First-principles data

Crystal	Symmetry	measured	Method	Result
Co2Pt3Cu	No. 123	-	r2SCAN + SOC	MAE per unit volume 5.33 MJ/m³; magneto-crystalline anisotropy energy E_MCA 1.3 meV per magnetic atom; anisotropy field 18 T; magnetic hardness parameter √(K/(μ₀M_s²)) 3.42; theoretical maximum energy product 114 kJ/m³
AlTiV2O6	No. 146	-	r2SCAN + SOC	MAE per unit volume -0.25 MJ/m³; magneto-crystalline anisotropy energy E_MCA -0.078 meV per magnetic atom
CoNi5	C2/m	-	r2SCAN + SOC	MAE per unit volume 1.03 MJ/m³; magneto-crystalline anisotropy energy E_MCA 0.068 meV per magnetic atom; anisotropy field 2.6 T; magnetic hardness parameter √(K/(μ₀M_s²)) 1.14; theoretical maximum energy product 197 kJ/m³
Fe3Co7	C2/m	Fe0.3Co0.7 (alloy): magnetic anisotropy constant = -0.0433 MJ/m³ (293 K, K1; composition in %)	r2SCAN + SOC	MAE per unit volume 0.17 MJ/m³; magneto-crystalline anisotropy energy E_MCA 0.012 meV per magnetic atom; anisotropy field 0.19 T; magnetic hardness parameter √(K/(μ₀M_s²)) 0.20; theoretical maximum energy product 317 kJ/m³
HfNb3Co8	No. 160	-	r2SCAN + SOC	MAE per unit volume -0.34 MJ/m³; magneto-crystalline anisotropy energy E_MCA -0.042 meV per magnetic atom
Sr2AuRhO6	No. 12	-	r2SCAN + SOC	MAE per unit volume 1.45 MJ/m³; magneto-crystalline anisotropy energy E_MCA 1.2 meV per magnetic atom
V5Mn3	No. 123	-	r2SCAN + SOC	MAE per unit volume -0.046 MJ/m³; magneto-crystalline anisotropy energy E_MCA -0.0036 meV per magnetic atom
Ca2FeO3Br	No. 129	-	r2SCAN + SOC	MAE per unit volume -0.22 MJ/m³; magneto-crystalline anisotropy energy E_MCA -0.15 meV per magnetic atom
Cs2RbCrH6	No. 225	-	r2SCAN + SOC	MAE per unit volume -0.014 MJ/m³; magneto-crystalline anisotropy energy E_MCA -0.017 meV per magnetic atom
Co4NiIr4	No. 139	-	r2SCAN + SOC	MAE per unit volume 3.07 MJ/m³; magneto-crystalline anisotropy energy E_MCA 0.54 meV per magnetic atom
Mn3Rh4Al	No. 47	-	r2SCAN + SOC	MAE per unit volume 0.22 MJ/m³; magneto-crystalline anisotropy energy E_MCA 0.050 meV per magnetic atom
ZrTi2Co9	R-3m	-	r2SCAN + SOC	MAE per unit volume 1.01 MJ/m³; magneto-crystalline anisotropy energy E_MCA 0.087 meV per magnetic atom; anisotropy field 3.0 T; magnetic hardness parameter √(K/(μ₀M_s²)) 1.34; theoretical maximum energy product 141 kJ/m³
FePd2Zn	No. 123	-	r2SCAN + SOC	MAE per unit volume -0.39 MJ/m³; magneto-crystalline anisotropy energy E_MCA -0.14 meV per magnetic atom
SrAg2MnS4	No. 121	-	r2SCAN + SOC	MAE per unit volume 0.39 MJ/m³; magneto-crystalline anisotropy energy E_MCA 0.42 meV per magnetic atom; anisotropy field 4.4 T; magnetic hardness parameter √(K/(μ₀M_s²)) 3.14; theoretical maximum energy product 10 kJ/m³
TiVAs2	No. 164	-	r2SCAN + SOC	MAE per unit volume 0.086 MJ/m³; magneto-crystalline anisotropy energy E_MCA 0.037 meV per magnetic atom
Rh2Pd5Pt5	No. 12	-	r2SCAN + SOC	MAE per unit volume 1.34 MJ/m³; magneto-crystalline anisotropy energy E_MCA 0.75 meV per magnetic atom; anisotropy field 7.9 T; magnetic hardness parameter √(K/(μ₀M_s²)) 3.04; theoretical maximum energy product 36 kJ/m³